{"formula": "YAl3N4", "sg": "Cm, monoclinic", "case": "titanium at an interstitial site (Ti_i), alloy with an ordered atomic arrangement", "xc": "DD-RSH-CAM", "remark": "this charge state isn't settled", "distance from the Ti atom to its nearest neighbour, N (charge +4) [Å]": 1.88, "distance from the Ti atom to its nearest neighbour, N (charge +3) [Å]": 1.91, "distance from the Ti atom to its nearest neighbour, N (charge +1) [Å]": 2.13, "distance from the Ti atom to its nearest neighbour, N (charge -3) [Å]": 2.10}
{"formula": "ordered In0.125Al0.875N", "sg": "Cm, monoclinic", "case": "titanium at an interstitial site (Ti_i), alloy with an ordered atomic arrangement", "xc": "r2SCAN", "distance from the Ti atom to its nearest neighbour, N (charge +4) [Å]": 1.86, "distance from the Ti atom to its nearest neighbour, N (charge +3) [Å]": 1.89, "distance from the Ti atom to its nearest neighbour, N (charge +2) [Å]": 2.06, "distance from the Ti atom to its nearest neighbour, N (charge +1) [Å]": 2.19}
{"formula": "beta-silicon nitride", "sg": "P63/m, hexagonal", "case": "titanium-for-silicon substitution (Ti_Si)", "xc": "r2SCAN", "remark": "this charge state isn't settled", "distance from the Ti atom to its nearest neighbour, N (charge +1) [Å]": 1.87, "displacement of the Ti atom from the lattice site (charge +1) [Å]": 0.09, "distance from the Ti atom to its nearest neighbour, N (charge -2) [Å]": 1.91, "displacement of the Ti atom from the lattice site (charge -2) [Å]": 0.34}
{"formula": "sinoite (disilicon dinitride oxide)", "case": "titanium-for-silicon substitution (Ti_Si)", "xc": "r2SCAN", "distance from the Ti atom to its nearest neighbour, N (charge -3) [Å]": 2.00, "displacement of the Ti atom from the lattice site (charge -3) [Å]": 0.49}